First-principles data

formula  functional  remark  work of separation into two free surfaces [J m⁻²]
the (30-34)[1-210] symmetric tilt grain boundary in hcp Hf  DFT-PBEsol  not checked against measurements  3.39